First-principles data

DFT-PBE gives an ordered Ga0.8Al0.2N(100) slab in I-4 (slab thickness = 14.1 Å) (remark: doubtful: it includes the strain energy of another functional's geometry) an E_surf of 3.31 J m⁻².